With PET-OMat-S (machine-learned potential), we obtain for BiCuSn (space group F-43m, no. 216) an incompressibility of 56 GPa.
Calculations on LiGaSe2 (space group P-4m2) with PBEsol yield an incompressibility of 41 GPa.
With PET-OMat-S (machine-learned potential), we obtain for Ag3PtSb4Yb4 (space group P-43m, no. 215) an incompressibility of 63 GPa.
Calculations on Li3TaSSe3 (space group R3m) with PBEsol yield an incompressibility of 10 GPa.
With PBEsol, we obtain for BaCuP (space group I41md) an incompressibility of 65 GPa.
With PBEsol, we obtain for MoN6W2 (space group C222, no. 21) an incompressibility of 104 GPa.
Calculations on BaFNSr (space group R3m, no. 160) with PET-MAD-S 1.6 (machine-learned potential) yield an incompressibility of 51 GPa.
With MACE-MPA-0 (machine-learned potential), we obtain for BaO6OsRu (space group P312, no. 149) an incompressibility of 88 GPa.
With PET-OMat-S (machine-learned potential), we obtain for NiCu2Sn (space group Amm2) an incompressibility of 126 GPa.
With PBEsol, we obtain for Mg3PdZn2 (space group P4/mmm, no. 123) an incompressibility of 68 GPa.
With PET-OMat-S (machine-learned potential), we obtain for Cs2MgPbTe4 (space group I-42m, no. 121) an incompressibility of 13 GPa.
Calculations on CuFe2Pd4Pt (space group Cmmm, no. 65) with EAM (force field) yield an incompressibility of 178 GPa.